First-principles data

Calculations on the reaction Ru(cyclo[C(CHCH3)CHCHCHCH])(EtCp)* → Ru(EtCp)* + cyclo[C(CHCH3)CHCHCHCH]* on Al-terminated RuAl(100) with optB88-vdW//rev-vdW-DF2 (remark: the same calculation in rev-vdW-DF2 missed its lab check; a bond is so stretched that an adsorbate may be little more than its pieces) yield an activation energy from the adsorbed reactant of 0.08 eV.
Calculations on the reaction CNC(CH3)NC* → CNC(CH2)NC* + H* on Rh(111) precovered with 9.9 O per nm² (1.01 nm² cell) with optB88-vdW//rev-vdW-DF2 (remark: the same calculation in rev-vdW-DF2 missed its lab check on clean surfaces' barriers; the layer rearranges into a higher form than its reference, and a lower one may exist; the search may have missed a lower arrangement of the layer) yield an activation energy from the adsorbed reactant of 2.29 eV, a reverse barrier referenced to the products adsorbed separately of 1.17 eV and a change in transition-state energy from the clean surface, with both energies relative to the gas of 2.50 eV.
With RPBE//rev-vdW-DF2, we obtain for the reaction Ni(tmeda)* → Ni(CH3N(CH3)CH2CHN(CH3)CH3)* + H* on Al/Ni-terminated NiAl(110) (tmeda: tetramethylethylenediamine) (remark: the barrier may be too low, as DFT didn't follow the whole path) an activation energy from the adsorbed reactant of 1.05 eV.
Calculations on the elementary step AlBr3* + * → AlBr2* + Br* on Al3Ta(110) with Al termination with optB88-vdW//rev-vdW-DF2 (remark: the same calculation in rev-vdW-DF2 missed its lab check) yield an activation energy from the adsorbed reactant of 0.37 eV and a TS energy vs. gas-phase reactant of -2.03 eV.
Calculations on CH2NH* dissociation to CH2* + NH* on Mo5Si3(110)-Si with r2SCAN+rVV10//rev-vdW-DF2 (remark: the same calculation in rev-vdW-DF2 missed its lab check; a much lower path may exist) yield an activation energy from the adsorbed reactant of 1.76 eV and a TS energy vs. gas-phase reactant of -0.68 eV.
Calculations on the reaction TiCpN* → Ti(Cp)* + N* on N/Ti-terminated TiN(100) with r2SCAN+rVV10//rev-vdW-DF2 (remark: the same calculation in rev-vdW-DF2 missed its lab check) yield an activation energy from the adsorbed reactant of 3.07 eV.
Calculations on the reaction cyclo[CH2CH2CH2CH2CH2]* → cyclo[CH2CH2CH2CH2CH]* + H* on Al/Rh-terminated RhAl(110) with r2SCAN+rVV10//rev-vdW-DF2 (remark: the same calculation in rev-vdW-DF2 missed its lab check) yield an activation energy from the adsorbed reactant of 0.90 eV and a TS energy vs. gas-phase reactant of 0.20 eV.
Calculations on the reaction HF* → F* + H* on Ir(211) precovered with 14.6 F per nm² (1.09 nm² cell) with rev-vdW-DF2 (remark: this method missed its lab check on clean surfaces' barriers; an adsorbed state may be short-lived; the layer has a lower arrangement that the search missed; the layer rearranges into a higher form than its reference, and a lower one may exist; only an estimate, as no saddle converged) yield an activation energy from the adsorbed reactant of 1.52 eV.